DFT (r2SCAN) predicts that Hf$_{3}$MoN$_{6}$ [Cmc2$_{1}$, #36] has a magnetic moment of 0.00 μ_B/atom.

DFT (r2SCAN) predicts that Mn$_{3}$SiO$_{8}$ [C2/m, #12] has a magnetic moment of 0.00 μ_B/atom.

DFT (r2SCAN) predicts that VWN3 [Pca21] has a magnetic moment of 0.00 μ_B/atom.

DFT (r2SCAN) gives LuTi$_{3}$Nb$_{2}$Mn$_{12}$ [Cm, #8] (remark: the magnetic order is undecided) a magnetic moment of 0.07 μ_B/atom.